{"compound": "PuBr3", "space_group": "Cmcm", "system": "2D sheet, 2 layers thick", "method": "rVV10+SOC", "remark": "doubtful", "work function [eV]": 5.58}